Computed values

OFR2 predicts that Ca₈PtIn₂ (001) in C2/m (20.2 Å film) has a workfunction of 2.92 eV.
r2SCAN+SOC gives Sn substituting for Ga in Ga6Ge5 in R-3c (1 in 36) (remark: doubtful: it includes the strain energy of another functional's geometry) a substitutional energy of 0.91 eV.
optB88-vdW gives a neutral Mg-on-Rh antisite in Mg2RhAu in P4/mmm (32-atom cell, from the pure elements) (remark: doubtful: it includes the strain energy of another functional's geometry) a ΔE_f of 1.33 eV.
DFT-PBEsol predicts that Ca_Ir[0] in CaIr₄Zn₈ in I4/mmm (26-atom cell, from the pure elements) has a ΔE_f of 1.64 eV.
DFT-PBEsol gives ordered Rb₀.₂K₀.₈F (110) in C2/m (10.8 Å film) an E_vac − E_CBM of 1.00 eV.
CAM-B3LYP predicts that a neutral O vacancy (site 6 of 7) in LiTiP2O7 in P21 (44-atom cell) (remark: doubtful) has a calculated widest gap in the density of states around E_F of 6.696 eV.
HSEsol gives CdZn₂SeTe₂ (100) in I-4m2 (6.4 Å film) a calculated E_g (direct) of 2.043 eV.
SCAN+rVV10 gives ordered In₀.₂Al₀.₈P₀.₄As₀.₆ in Cm (remark: doubtful) a m_e* of 0.32 m_e.